Computed values

Crystal; Symmetry; Method; Reflectance at a wavelength of 450 nm [%]; Reflectance at a wavelength of 550 nm [%]; Reflectance at a wavelength of 633 nm [%]; Reflectance at a wavelength of 650 nm [%]
MgNi₄Rh; F4̄3m; r2SCAN; 59; 59; 59; 59
TlMnSeF₂; P4/mmm; r2SCAN; 51; 37; 30; 29